RPBE predicts that the (100) surface of NpAs (Fm-3m) has a ΔE_H (RPBE) of 0.86 eV, a RPBE-calculated adsorption energy E_ads for CO of -0.85 eV and a RPBE adsorption energy difference ΔE_H − ΔE_CO of 1.71 eV.
r2SCAN gives Y2MgSe4 (Fd-3m) a formation enthalpy of -1.99 eV atom⁻¹.
HSE (33% exact exchange) defect energies in mass action gives ZnSe with 38% ZnS, doped with 10^15.6 cm⁻³ N, grown at 600 °C with anion share 0.31 and 10^0 bar of hydrogen, annealed at 600 °C (remark: hydrogen from H2 or its compound with the anion, whichever gives it the lower chemical potential) a log₁₀ of the free-hole density n_h in cm⁻³ of 15.55.
r2SCAN predicts that NbVIn2C (niobium vanadium indium carbide) (R3m) has a V/N of 16.6 Å³/atom.